Simulation summary

formula & space group & method & result \\
\hline
MnPaSeS2 & P2_1/m & r²SCAN & n-type DOS effective mass 13 m₀; effective density of states in the conduction band at 300 K 1.1e+21 cm^-3; CB1–CB2 separation within the CBM spin channel 0.00 eV; valence-band hole effective mass 2.9 m₀; density-of-states mass md* for holes 2.8 m₀; effective valence band density of states (300 K) 1.1e+20 cm^-3 \\
KYTeS & R3m & r2SCAN+rVV10 & n-type DOS effective mass 1.5 m₀; effective density of states in the conduction band at 300 K 4.6e+19 cm^-3; ΔE to next CB 2.03 eV; valence-band hole effective mass 0.66 m₀; density-of-states mass md* for holes 1.4 m₀; effective valence band density of states (300 K) 4.1e+19 cm^-3 \\